DFT results

Task: estimate the HISS result for S on Si's site with added H near the interface of SiO2 on Si0.75Ge0.25(001) strained to Si (located in Si₀.₇₅Ge₀.₂₅, interface 1 at a distance of 3.9 Å) (remark: one site in one model; shallow levels aren't counted).
Answer: most stable defect charge state with the Fermi energy at the valence-band maximum of Si₀.₇₅Ge₀.₂₅ 1 e and stable charge state at the CBM of Si₀.₇₅Ge₀.₂₅ 0.00 e

Q: What does HISS give for S on Si's site near the interface of pseudomorphic Si0.75Ge0.25 on Si(001) (2.1 Å into the Si from interface 1, at a site bonded to 4 Si) (remark: one site in one model; shallow levels aren't counted)?
A: The most stable defect charge state with the Fermi energy at the valence-band maximum of Si₀.₇₅Ge₀.₂₅ is 2 e and the stable charge state at the CBM of Si₀.₇₅Ge₀.₂₅ is 0.00 e.

Task: estimate the DFT-r2SCAN result for interstitial hydrogen near the interface of a HfO₂/SiO₂ stack on Si₀.₇₅Ge₀.₂₅(001) strained to the Si lattice (1.4 Å into the amorphous SiO2 from interface 4, the lower (001) face of Si0.75Ge0.25 against SiO2, bonded to 1 Si at charge +1, bonded to 1 Si at charge -1) (remark: one site in one model; shallow levels aren't counted; its rebonding leaves an atom further out short of a bond).
Answer: most stable defect charge state with the Fermi energy at the valence-band maximum of Si₀.₇₅Ge₀.₂₅ 1 e and stable charge state at the CBM of Si₀.₇₅Ge₀.₂₅ -1 e